When random substitution of silicon by hafnium in HfSi2 (Cmcm, orthorhombic) (5.9 per 100 lattice sites, or 9% of the Si sites) is calculated with DFT (PBEsol) (remark: many defects may have changed form on relaxing; a cell changed shape, which a film might not allow), the typical nearest-neighbour Hf–Hf separation is 2.91 Å, the typical d_NN(Hf→Si) is 2.66 Å and the typical nearest-neighbour Si–Si separation is 2.48 Å.

We ran DFT (PBEsol) on anti-site disordering in Al3Hf (I4/mmm, tetragonal) (D022 structure, long-range order parameter 0.75, where 1 is ordered and 0 random) and found that its typical nearest-neighbour Hf–Hf separation is 2.99 Å, its typical d_NN(Hf→Al) is 2.80 Å and its typical nearest-neighbour Al–Al separation is 2.78 Å.